DFT results

PBEsol predicts that PuOF(100) (P4/nmm, no. 129) (d_slab = 9.8 Å) (remark: doubtful) has an electron work function of 2.42 eV.
r²SCAN predicts that SrRhBi(010) (P21/m, no. 11) (d_slab = 9.0 Å) has an electron work function of 3.91 eV.
HISS+SOC predicts that MgAuZn2(100) (I4/mmm, no. 139) (d_slab = 8.1 Å) has an electron work function of 4.05 eV.
WC gives AlBiS2(001) (P2/c, no. 13) (d_slab = 11.8 Å) (remark: doubtful) an electron work function of 4.33 eV.
HSE12s predicts that WNi3Zn2(110) (P4/mmm, no. 123) (d_slab = 3.8 Å) has an electron work function of 4.17 eV.
HSE06 gives Se(001) (Cmcm, no. 63) (d_slab = 11.3 Å) an electron work function of 4.83 eV. Measurements on Se (gray, P3121) find a work function of 5.9 eV (listed as electronic, not thermal, work function).
LDA predicts that a (110) slab of PtAl (~9 Å thick, outermost Al replaced by In) has an electron work function of 4.31 eV.
r²SCAN gives a (100) slab of PdAuSn6Sb2 (around 12 Å in thickness, indices relative to the ordered structure's axes) an electron work function of 4.21 eV.
PBEsol predicts that Mo6Ag(001) (Fmmm, no. 69) (d_slab = 15.8 Å) has an electron work function of 4.68 eV.
r²SCAN predicts that Mg5Pt3(100) (I4/mcm, no. 140) (d_slab = 10.2 Å) has an electron work function of 3.76 eV.
PBEsol predicts that η-Mn3N2(110) (d_slab = 7.9 Å) (remark: not the ground state) has an electron work function of 4.09 eV.
optB86b-vdW predicts that a (110) film of TiRuRhZn (about 8 Å thick) has an electron work function of 4.72 eV.
r2SCAN+D3(BJ)-ATM+SOC predicts that Ta2RuPt(100) (I4/mmm, no. 139) (d_slab = 8.1 Å) has an electron work function of 4.63 eV.
PBEsol predicts that the (100) surface of Ti2NiAl (I4/mmm) (4.1 Å film) has an electron work function of 4.16 eV.
HISS predicts that WIrRh(010) (P21/m, no. 11) (d_slab = 6.5 Å) has an electron work function of 4.98 eV.
r²SCAN predicts that V4InC2Sb(11-20) (P-6m2, no. 187) (d_slab = 4.6 Å) has an electron work function of 4.25 eV.
r²SCAN predicts that the (101) surface of Ca4SnP (P4/mmm) (4.1 Å film) has an electron work function of 2.20 eV.
HSE06 predicts that NbPd2Al3(101) (P4/mmm, no. 123) (d_slab = 5.6 Å) has an electron work function of 4.45 eV.
PBEsol gives Cd substituting for In in a sheet of InSbGeTe4 (1 in 4) (remark: doubtful) an electron work function of 4.77 eV.
HSE06 gives MoNiAs(10-10) (P-62m, no. 189) (d_slab = 5.2 Å) an electron work function of 4.20 eV.
BEEF-vdW predicts that ZrTa3Ga2(110) (Fmm2, no. 42) (d_slab = 4.5 Å) has an electron work function of 4.18 eV.
r2SCAN+rVV10 gives the (001) surface plane of namansilite (NaMnSi2O6) (d_slab = 10.4 Å) an electron work function of 6.47 eV.
BEEF-vdW gives an isolated sheet of Hf2ZrV2Se10 (C2/m, no. 12) (thickness 1 layer) an electron work function of 5.80 eV.
rMS-RPBEl gives HfMo2N3(10-10) (P6322, no. 182) (d_slab = 4.3 Å) an electron work function of 3.20 eV.